| Compound | Case | Functional | Remark | Result |
|---|---|---|---|---|
| Lu-substituted wurtzite Al$_{0.83}$Sc$_{0.17}$N (4.17% cation-site substitution) | fully relaxed, single Al$_{38}$Sc$_{8}$Lu$_{2}$N$_{48}$ SQS | PBEsol | the same calculation in r2SCAN+rVV10 missed its lab check | high-frequency dielectric constant perpendicular to the c axis 5.12; electronic dielectric constant along [0001] 5.35 |
| gas-phase reaction ZnH2 + HF → ZnHF + H2 | - | transition-state theory on r2SCAN-D4//PBE0-D3(BJ) | not checked against measurements; the barrier from the reactants' complex may be much higher | decadic logarithm of the rate per molecule (s⁻¹) at T = 200 °C with 100 Pa of the co-reactant 2.8; decadic logarithm of the rate per molecule (s⁻¹) at T = 300 °C with 100 Pa of the co-reactant 3.1; decadic logarithm of the rate per molecule (s⁻¹) at T = 400 °C with 100 Pa of the co-reactant 3.3 |
| a-In$_{2}$O$_{3}$ | O atom (bonded to 3 In; to 4 In without the defect; 3.10 Å from the defect) at an O vacancy (charge 0; the missing O was bonded to 4 In; nearest metals In at 1.8 Å, In at 2.2 Å, In at 2.9 Å, In at 3.0 Å and In at 3.1 Å) | r²SCAN | such values missed their lab check; a learned potential made the glass; it may ionize in a larger cell; includes a lasting rearrangement of the glass | ¹⁷O quadrupole coupling constant (C_Q) 4.97 MHz; electric-field-gradient (EFG) asymmetry η 0.51 |
| bare TiN(100) surface | trimethylindium adsorbed, 10 Pa gas pressure, 1.16 nm² cell | transition-state theory on r2SCAN+rVV10 | not checked against measurements | log10 of the equilibrium site occupancy (fraction of sites) by the intact molecule at 250 °C, neglecting reactions -0.6 |
| hydroxyl-terminated α-Al$_{2}$O$_{3}$(0001) (15.3 μ-OH/nm²) | band of the bend of OH bonded to two Al (the 3rd highest in wavenumber of 5 such; 4 modes per cell) at the reacting site after the step O-H* + MoCl5 → O-MoCl4* + HCl, cell area 1.4 nm² | r2SCAN+rVV10 | such values missed their lab check in r2SCAN+rVV10; the product may have lower forms | minimum harmonic wavenumber among the band's modes 874 cm⁻¹; ω$_{harm}$ (highest mode of the band) 892 cm⁻¹ |
| slab model of the tetragonal HfO$_{2}$ (001) surface (P42/nmc, free-standing, 6 cation layers) | orientation given for a 3.6 × 3.6 × 5.2 Å bulk cell, excess oxygen bound as peroxide, 1 O per 25 Å² cell on each surface | r2SCAN+rVV10 | not checked against measurements; it may have no barrier to the lower form; only metastable | avg. bond length (cation layer no. 1 from the higher-vacuum-level surface) 2.109 Å; avg. bond length (cation layer no. 2 from the higher-vacuum-level surface) 2.125 Å; avg. bond length (cation layer no. 3 from the higher-vacuum-level surface) 2.133 Å; avg. bond length (cation layer no. 4 from the higher-vacuum-level surface) 2.132 Å; avg. bond length (cation layer no. 5 from the higher-vacuum-level surface) 2.121 Å; avg. bond length (cation layer no. 6 from the higher-vacuum-level surface) 2.101 Å |
| indium zinc oxide (amorphous, 1 In per 3 Zn) | Zn atom (neighbours O at 1.90, 1.95 and 2.03 Å; nearest metal Zn at 2.66 Å; 2.04 Å from the defect) at an O vacancy (charge +1; the missing O was bonded to 1 In and 3 Zn; nearest metals Zn at 2.0 Å, Zn at 2.2 Å, In at 2.4 Å, Zn at 2.8 Å and Zn at 3.4 Å) | LAK on r2SCAN geometries | not checked against measurements; a learned potential made the glass; it may ionize in a larger cell; the isotropic part lacks core polarization; this form is never the stable one in HSE06 | ⁶⁷Zn Fermi contact coupling constant 97.0 MHz; principal value of A(⁶⁷Zn) with the smallest magnitude 87.0 MHz; principal value of A(⁶⁷Zn) with the second-largest magnitude 97.0 MHz; largest-magnitude ⁶⁷Zn A-tensor principal component 105 MHz |
| gaseous SiMe2 | - | PBE0-D3(BJ) | - | R(Si-C), central atom-ligand 1.896 Å; IAO charge on the central Si 0.58 e; Bader charge of the central Si atom 1.42 e |